[r²SCAN] cubic BN (F-43m) with Zn on 1.56% of the B sites (1.3×10²¹ cm⁻³), periodic array of neutral dopants, at the undoped r2SCAN lattice, no spin-orbit coupling (remark: not checked against measurements; its carriers are neither clearly free nor bound; the valence band edge is ill-defined): computed ⟨E⟩ − E_v of the minority-spin impurity band in the bandgap = 0.31 eV, computed lowest energy of the in-gap impurity band in the minority-spin channel with respect to the valence band edge = 0.19 eV, computed height of the minority-spin in-gap dopant band top above the VB edge = 0.44 eV, occupancy of the minority-spin in-gap impurity band = 52 %, weight of the minority-spin in-gap impurity states on the Zn site = 18 %, combined contribution of the sites adjacent to the Zn dopant to the spin-minority defect band in the gap = 37 %